Simulation summary

Crystal, Space group, Case, Method, Remark, Defect formation energy [eV]
NiBiAsO5, P-1, "neutral Ni-on-As antisite, 32-atom cell, from the pure elements", LDA, doubtful: it includes the strain energy of another functional's geometry, 2.9
tetragonal CuSr2O2ClI, "I4mm, tetragonal", "neutral missing I atom (V_{I}), 35-atom cell, from the pure elements", r2SCAN, -, 1.6